Crystal & Space group & Theory & Result \\
\hline
TiCaSi2O7 & C2 & r²SCAN & nearest-neighbour Si–O distance 1.60 Å; nearest-neighbour Ti–O distance 1.93 Å; nearest-neighbour Ca–O distance 2.24 Å \\
VRhPd & Cmcm & r²SCAN & nearest-neighbour V–Rh distance 2.62 Å; NN Pd–Pd separation 2.64 Å \\
La8PdGe5 & I-4 & r²SCAN & nearest-neighbour La–Pd distance 2.98 Å; nearest-neighbour La–Ge distance 3.05 Å \\
ordered Cd0.5Zn0.5Te & P3m1 & r2SCAN+rVV10 & nearest-neighbour Zn–Te distance 2.64 Å; nearest-neighbour Cd–Te distance 2.79 Å \\